Mg2TiTa2N6 (C2/m), conduction-band electrons by r2SCAN+SOC (remark: The undoped crystal's own electrons and holes change the coefficient by 10 μV/K or more up to 10¹⁸ per cm³ at 900 K, and the second set's often at heavier doping and lower temperature too. Those values hang on the gap, and on giving electrons and holes the same relaxation time. r2SCAN usually makes a gap too narrow. HSE06 gives these bands a gap of 1.65 eV) => highest power factor over relaxation time (with a coefficient of at least 100 microvolt per K, 300 K) 10 ×10¹⁰ W/(m K² s)
Pb2CdTeO6 (C2/c), at 300 kelvin by DFT-r2SCAN => median free path (heat carriers) 11 nm, median speed (heat carriers) 1.8 km/s, median lifetime (heat carriers) 5.9 ps
Ba3(PSe4)(PO4) (P-1) by DFT-r2SCAN => highest phonon frequency 1083 cm-1, highest longitudinal phonon frequency at gamma 1083 cm-1, mean phonon frequency 279 cm-1, Debye temperature of the mean phonon frequency 536 K, widest phonon gap 336 cm-1, zero point energy 51.9 meV/atom
zinc hypophosphite (Pmma) by r2SCAN and r2SCAN+rVV10 => highest polar longitudinal frequency 2459 cm-1